DFT results

When orthorhombic MgSn₂S₂Se (Immm, No. 71) is calculated with LAK, the atomic volume is 24.6 Å³/atom.
When Y2PdN2 (I4/mmm) is calculated with MACE-MPA-0 (machine-learned potential), the formation energy per atom is -1.32 eV per atom.
When rhombohedral Ba₂NF (R3̄m, No. 166) (at 8 GPa) is calculated with DFT-r2SCAN (remark: doubtful), the mean high-frequency relative permittivity is 5.139 and the orientationally averaged refractive index in the long-wavelength limit is 2.267.
We ran OFR2 on Nb2TaMo2 (I4/mmm) and found that its calculated band-gap energy is 0.00 eV.
When cubic NbMn₄Al (F4̄3m, No. 216) is calculated with rSCAN, the magnetization M is 2.03 μB per atom.
When chalcopyrite zinc tin phosphide (-0.8% uniaxial strain along [001]) is calculated with DFT-r2SCAN, the strain energy is 0.350 meV atom⁻¹ and the uniaxial stress (+ tensile, − compressive) is -0.620 GPa.
We ran PET-OMAD-S (machine-learned potential) on rhombohedral SnGe₂C (R3m, No. 160) (-1% biaxial strain in the (0001) plane) and found that its strain energy is 2.357 meV atom⁻¹ and its avg. in-plane stress (+ = tension) is -1.988 GPa.
When hexagonal Ca₂Ag₈ZnHg (P6̄m2, No. 187) (on the lattice of Sr2Ag8ZnHg) is calculated with DFT-PBEsol, the minimum optical phonon frequency ω_min at the Γ point (imaginary modes negative) is 31.64 cm-1.